When a Co substitutional on Ru (CoRu) in B2 RuAl [No. 221] is calculated with RPBE (remark: not checked against measurements), the diagonal component of the isotropic elastic dipole tensor, P11 = P22 = P33 (positive for lattice expansion) is -3.8 eV.
When Ag on a lattice site (AgSi) in diamond cubic Si [No. 227] (in its lowest form at each charge) is calculated with HSE06 hybrid DFT (remark: the spin is unsure), the principal value of the isotropic elastic dipole tensor, P, for q = 0 (positive = expansive) is 3.5 eV.